At the r2SCAN level, the Na_In defect in InP (indium monophosphide) (q = -2) (remark: such values missed their lab check, which had only other elements; one k-point can split like atoms by about 0.3 eV) shows an initial-state P 2p binding-energy shift from the perfect crystal (mean over 4 atoms 2.6 Å from the defect's centre) of -1.25 eV, an initial-state In 3d binding-energy shift from the perfect crystal (mean over 2 atoms 4.1 Å from the defect's centre) of -0.59 eV and an initial-state In 3d binding-energy shift from the perfect crystal (mean over 9 atoms 4.2 Å from the defect's centre) of -0.59 eV. At the r2SCAN level, the Re_Ga defect in GaP (gallium monophosphide) (q = 0) (remark: such values missed their lab check, which had only other elements; one k-point can split like atoms by about 0.3 eV) shows an initial-state P 2p binding-energy shift from the perfect crystal (mean over 4 atoms 2.3 Å from the defect's centre) of 0.09 eV, an initial-state Ga 2p binding-energy shift from the perfect crystal (one atom 3.8 Å from the defect's centre) of -0.04 eV and an initial-state Ga 2p binding-energy shift from the perfect crystal (mean over 11 atoms 3.9 Å from the defect's centre) of -0.04 eV.